With harmonic transition-state theory on RPBE//rev-vdW-DF2, we obtain for cyclo[CCHCHCHCHCH]* + O* → cyclo[CCCHCHCHCH]* + OH* on Rh(111) a log10 of the forward rate constant in site⁻¹ s⁻¹ at 200 °C and unit coverages of -2.2, a log10 of the forward rate constant in site⁻¹ s⁻¹ at 300 °C and unit coverages of 0.5, a log10 of the forward rate constant in site⁻¹ s⁻¹ at 400 °C and unit coverages of 2.4 and a log10 of the reverse reaction rate per site in s⁻¹ at unit coverages and 300 °C of 0.6.
Calculations on the NH₃* + Cl* -> NH₂* + HCl* step on the Si-terminated NbSi₂(101̄2) slab with harmonic transition-state theory on rev-vdW-DF2 (remark: this method missed its lab check on barriers) yield a log10 of the forward rate constant in site⁻¹ s⁻¹ at 200 °C and unit coverages of 0.1, a log10 of the forward rate constant in site⁻¹ s⁻¹ at 300 °C and unit coverages of 2.4, a log10 of the forward rate constant in site⁻¹ s⁻¹ at 400 °C and unit coverages of 4.0 and a log10 of the reverse reaction rate per site in s⁻¹ at unit coverages and 300 °C of 7.6.
With harmonic transition-state theory on optB88-vdW//rev-vdW-DF2, we obtain for the reaction CH₂CH* + O* → CH₂C* + OH* on the Ir(211) surface (remark: the same calculation in rev-vdW-DF2 missed its lab check on barriers) a log10 of the forward rate constant in site⁻¹ s⁻¹ at 200 °C and unit coverages of -4.2, a log10 of the forward rate constant in site⁻¹ s⁻¹ at 300 °C and unit coverages of -1.2, a log10 of the forward rate constant in site⁻¹ s⁻¹ at 400 °C and unit coverages of 0.8 and a log10 of the reverse reaction rate per site in s⁻¹ at unit coverages and 300 °C of 0.4.
With harmonic transition-state theory on RPBE//rev-vdW-DF2, we obtain for loss of one F atom from adsorbed SiF₃I to the surface, forming SiF₂I* and F*, on Si-terminated MoSi₂(112) in the tetragonal phase (remark: only an estimate, as no saddle converged; the reactant is unbound in this method, so this means little) a log₁₀ of the forward rate constant k_f (s⁻¹) at 200 °C of 2.0, a log₁₀ of the forward rate constant k_f (s⁻¹) at 300 °C of 3.7 and a log₁₀ of the forward rate constant k_f (s⁻¹) at 400 °C of 5.0.
With harmonic transition-state theory on rev-vdW-DF2, we obtain for the loss of one H atom from adsorbed CHNH to the Cu(111) surface, leaving CNH* and H* (remark: this method missed its lab check on barriers) a log₁₀ of the forward rate constant k_f (s⁻¹) at 200 °C of 5.3, a log₁₀ of the forward rate constant k_f (s⁻¹) at 300 °C of 6.8, a log₁₀ of the forward rate constant k_f (s⁻¹) at 400 °C of 7.9 and a log10 of the reverse reaction rate per site in s⁻¹ at unit coverages and 300 °C of 5.7.
With harmonic transition-state theory on optB88-vdW//rev-vdW-DF2, we obtain for the reaction HfI* + H* → Hf* + HI* on Si-terminated HfSi(210) (axes b < c < a) (remark: the same calculation in rev-vdW-DF2 missed its lab check on barriers; only an estimate, as no saddle converged) a log10 of the forward rate constant in site⁻¹ s⁻¹ at 200 °C and unit coverages of -15.1, a log10 of the forward rate constant in site⁻¹ s⁻¹ at 300 °C and unit coverages of -10.1, a log10 of the forward rate constant in site⁻¹ s⁻¹ at 400 °C and unit coverages of -6.6 and a log10 of the reverse reaction rate per site in s⁻¹ at unit coverages and 300 °C of 9.4.
With harmonic transition-state theory on RPBE//rev-vdW-DF2, we obtain for the reaction Cu(dmap)2* → Cu(CH3N(CH3)CH2C(CH3)O)(dmap)* + H* on Al-terminated θ-CuAl2(001) precovered with 3.8 CH3 per nm² (1.83 nm² cell, dmap: 1-dimethylamino-2-propoxide) (remark: the surface itself rearranges; the layer rearranges into a higher form than its reference, and a lower one may exist; the barrier may be too high, as the path starts above the reactants' lowest state; the search may have missed a lower arrangement of the layer; may be too fast, as any rise to the separated fragments isn't counted) a log₁₀ of the forward rate constant k_f (s⁻¹) at 200 °C of -1.3, a log₁₀ of the forward rate constant k_f (s⁻¹) at 300 °C of 1.4 and a log₁₀ of the forward rate constant k_f (s⁻¹) at 400 °C of 3.3.
Calculations on the reaction SiF2(CH3)2* → SiF2CH3* + CH3* on W(110) with harmonic transition-state theory on RPBE//rev-vdW-DF2 (remark: the saddle is mainly another motion than the bond's breaking; the reactant is unbound in this method, so this means little) yield a log₁₀ of the forward rate constant k_f (s⁻¹) at 200 °C of 0.0, a log₁₀ of the forward rate constant k_f (s⁻¹) at 300 °C of 1.9 and a log₁₀ of the forward rate constant k_f (s⁻¹) at 400 °C of 3.3.
Calculations on the reaction CH4* → CH3* + H* on Si-terminated ZrSi2(021) (axes c < a < b) with harmonic transition-state theory on r2SCAN+rVV10//rev-vdW-DF2 (remark: the same calculation in rev-vdW-DF2 missed its lab check on barriers) yield a log₁₀ of the forward rate constant k_f (s⁻¹) at 200 °C of -2.2, a log₁₀ of the forward rate constant k_f (s⁻¹) at 300 °C of -0.2, a log₁₀ of the forward rate constant k_f (s⁻¹) at 400 °C of 1.3, a log10 of the reverse reaction rate per site in s⁻¹ at unit coverages and 300 °C of -6.3 and a log10 of the probability of reaction per surface impingement from the gas at 300 °C of -11.5.
With harmonic transition-state theory on r2SCAN+rVV10//rev-vdW-DF2, we obtain for SiCl₃CH₃* → CH₃* + SiCl₃* on Ru/Si-terminated RuSi(110) with the CsCl structure (remark: the same calculation in rev-vdW-DF2 missed its lab check on barriers; DFT didn't follow the whole path; an earlier saddle may be higher; further bonds break past the saddle) a log₁₀ of the forward rate constant k_f (s⁻¹) at 200 °C of 2.0, a log₁₀ of the forward rate constant k_f (s⁻¹) at 300 °C of 3.6, a log₁₀ of the forward rate constant k_f (s⁻¹) at 400 °C of 4.7, a log10 of the reverse reaction rate per site in s⁻¹ at unit coverages and 300 °C of 0.8 and a log10 of the probability of reaction per surface impingement from the gas at 300 °C of -7.6.
Calculations on SiI* + * → I* + Si* on Mo(321), with * a surface site with harmonic transition-state theory on r2SCAN+rVV10//rev-vdW-DF2 (remark: the same calculation in rev-vdW-DF2 missed its lab check on barriers; the saddle is mainly another motion than the bond's breaking) yield a log₁₀ of the forward rate constant k_f (s⁻¹) at 200 °C of 11.2, a log₁₀ of the forward rate constant k_f (s⁻¹) at 300 °C of 11.4, a log₁₀ of the forward rate constant k_f (s⁻¹) at 400 °C of 11.5 and a log10 of the reverse reaction rate per site in s⁻¹ at unit coverages and 300 °C of -10.2.
With harmonic transition-state theory on rev-vdW-DF2, we obtain for the conversion of adsorbed Al(CH₃)₃Cl and adsorbed Ta(CH₃)₃Cl into adsorbed Ta(CH₃)₄Cl and adsorbed Al(CH₃)₂Cl on Al-terminated Al₃Ta(110) (remark: this method missed its lab check on barriers; only an estimate, as no saddle converged) a log10 of the forward rate constant in site⁻¹ s⁻¹ at 200 °C and unit coverages of -4.5, a log10 of the forward rate constant in site⁻¹ s⁻¹ at 300 °C and unit coverages of -1.8, a log10 of the forward rate constant in site⁻¹ s⁻¹ at 400 °C and unit coverages of 0.2 and a log10 of the reverse reaction rate per site in s⁻¹ at unit coverages and 300 °C of 3.3.
With harmonic transition-state theory on optB88-vdW//rev-vdW-DF2, we obtain for SiH₃N(CH₃)₂* → N(CH₃)₂* + SiH₃* on Si-terminated NiSi₂(111) (remark: the same calculation in rev-vdW-DF2 missed its lab check on barriers; only an estimate, as no saddle converged) a log₁₀ of the forward rate constant k_f (s⁻¹) at 200 °C of 8.7, a log₁₀ of the forward rate constant k_f (s⁻¹) at 300 °C of 9.4, a log₁₀ of the forward rate constant k_f (s⁻¹) at 400 °C of 9.8, a log10 of the reverse reaction rate per site in s⁻¹ at unit coverages and 300 °C of 2.8 and a log10 of the probability of reaction per surface impingement from the gas at 300 °C of -1.0.
Calculations on splitting of AlH(CH₃)* into AlH* + CH₃* on the mixed aluminum/iridium-terminated IrAl(110) surface with harmonic transition-state theory on rev-vdW-DF2 (remark: this method missed its lab check on barriers; a bond is so stretched that an adsorbate may be little more than its pieces; the barrier may be far too high, as the path may not begin at the reactant's lowest pose; an earlier saddle may be higher) yield a log₁₀ of the forward rate constant k_f (s⁻¹) at 200 °C of -3.4, a log₁₀ of the forward rate constant k_f (s⁻¹) at 300 °C of -0.8 and a log₁₀ of the forward rate constant k_f (s⁻¹) at 400 °C of 1.0.
With harmonic transition-state theory on RPBE//rev-vdW-DF2, we obtain for Al(CH₃CH(CH₂)CH₃)3I* → Al(CH₃CH(CH₂)CH₃)3* + I* on the Al-terminated Al₃Ti(110) surface (remark: no saddle was found on the path) a log₁₀ of the forward rate constant k_f (s⁻¹) at 200 °C of 10.2, a log₁₀ of the forward rate constant k_f (s⁻¹) at 300 °C of 10.7, a log₁₀ of the forward rate constant k_f (s⁻¹) at 400 °C of 11.1 and a log10 of the reverse reaction rate per site in s⁻¹ at unit coverages and 300 °C of 13.1.
With harmonic transition-state theory on rev-vdW-DF2, we obtain for the CH₃CCH(a) → CH₃CC(a) + H(a) step on the C49-TiSi₂(021) slab terminated by Si (bulk cell with a < c < b) (remark: this method missed its lab check on barriers) a log₁₀ of the forward rate constant k_f (s⁻¹) at 200 °C of 9.8, a log₁₀ of the forward rate constant k_f (s⁻¹) at 300 °C of 10.4, a log₁₀ of the forward rate constant k_f (s⁻¹) at 400 °C of 10.8, a log10 of the reverse reaction rate per site in s⁻¹ at unit coverages and 300 °C of 9.1 and a log10 of the probability of reaction per surface impingement from the gas at 300 °C of 0.0.